tetragonal Ag2BaGe2 in I4/mmm, r²SCAN geometry by LAK + Boltzmann transport with a constant mean free path (remark: the same calculation in r2SCAN missed its lab check) → weak-field ordinary Hall coefficient at 295 K with the magnetic field along the a axis 0.466 ×10⁻¹⁰ m³/C, ordinary Hall resistivity per unit field ρ_H/B at 295 K for weak B along c (negative for electron-like conduction) -0.007 ×10⁻¹⁰ m³/C, orientation-averaged normal Hall coefficient at 295 K (low field, negative for n-type conduction) 0.309 ×10⁻¹⁰ m³/C
orthorhombic GeIr in Pnma, relaxed using the r2SCAN functional, b the shortest axis and c the longest by r2SCAN+SOC + Boltzmann transport with a constant mean free path (remark: the same calculation in r2SCAN missed its lab check; so anisotropic that a polycrystal's value can lie far from the mean) → weak-field ordinary Hall coefficient at 295 K with the magnetic field along the a axis 1.51 ×10⁻¹⁰ m³/C, 295 K ordinary Hall coeff. (low field, B along b, − for electrons, + for holes) 2.31 ×10⁻¹⁰ m³/C, ordinary Hall resistivity per unit field ρ_H/B at 295 K for weak B along c (negative for electron-like conduction) 1.95 ×10⁻¹⁰ m³/C, orientation-averaged normal Hall coefficient at 295 K (low field, negative for n-type conduction) 1.92 ×10⁻¹⁰ m³/C
CaPd3O4 in Pm-3n, r2SCAN structure by r2SCAN + Boltzmann transport with a constant relaxation time (remark: this method missed its lab check on Hall coefficients for a constant mean free path; it has a gap, or nearly one, in some functional, so may be no metal) → weak-field ordinary Hall coefficient at 295 K 31.2 ×10⁻¹⁰ m³/C
CaZnSn in P63/mmc, r2SCAN structure by r2SCAN + Boltzmann transport with a constant mean free path (remark: this method missed its lab check; the mean Hall coefficient's sign depends on the scattering that is assumed; so anisotropic that a polycrystal's value can lie far from the mean) → weak-field ordinary Hall coefficient at 295 K with the magnetic field along the a axis -77.1 ×10⁻¹⁰ m³/C, ordinary Hall resistivity per unit field ρ_H/B at 295 K for weak B along c (negative for electron-like conduction) -13.2 ×10⁻¹⁰ m³/C, orientation-averaged normal Hall coefficient at 295 K (low field, negative for n-type conduction) -55.8 ×10⁻¹⁰ m³/C